Q: What does r2SCAN+rVV10 give for tetragonal (P42/nmc) Hf0.5Zr0.5O2 with Si on 6.25% of the cation sites (clamped to the polar phase's (001) plane at +1% biaxial strain, in its own lowest orientation, one quasi-random Hf15Zr15Si2O64 cell) (remark: the tetragonal cell is distorted, and is tetragonal only on average)?
A: The Q<sub>Bader</sub>(Si), mean is 3.31 e, the Q<sub>Bader</sub>(Hf), mean is 2.73 e, the Q<sub>Bader</sub>(Zr), mean is 2.69 e and the Q<sub>Bader</sub>(O), mean is -1.37 e.

Task: estimate the r2SCAN+rVV10 result for silicon-doped tetragonal-phase ZrO<sub>2</sub> (P42/nmc), doping level 6.25% of cation sites (Zr<sub>30</sub>Si<sub>2</sub>O<sub>64</sub> SQS supercell, one configuration, matched to the polar phase's (111) plane at -1% biaxial strain, own lowest-energy orientation) (remark: the tetragonal cell is distorted, and is tetragonal only on average).
Answer: Q<sub>Bader</sub>(Si), mean 3.30 e, Q<sub>Bader</sub>(Zr), mean 2.70 e and Q<sub>Bader</sub>(O), mean -1.37 e

Task: estimate the r2SCAN+rVV10 result for non-polar orthorhombic (Pbcn) HfO2 with Si on 12.5% of the cation sites, with the dopants filling adjacent cation planes in turn, normal to the polar phase's a axis (relaxed lattice, Hf<sub>28</sub>Si<sub>4</sub>O<sub>64</sub> simulation cell).
Answer: Q<sub>Bader</sub>(Si), mean 3.31 e, Q<sub>Bader</sub>(Hf), mean 2.74 e and Q<sub>Bader</sub>(O), mean -1.40 e

Q: What does r2SCAN+rVV10 give for monoclinic P21/c HfO<sub>2</sub> doped with 6.25% Si on the cation sites (Hf<sub>30</sub>Si<sub>2</sub>O<sub>64</sub> SQS supercell, one configuration, matched to the polar phase's (001) plane at +3% biaxial strain, own lowest-energy orientation)?
A: The Q<sub>Bader</sub>(Si), mean is 3.29 e, the Q<sub>Bader</sub>(Hf), mean is 2.72 e and the Q<sub>Bader</sub>(O), mean is -1.38 e.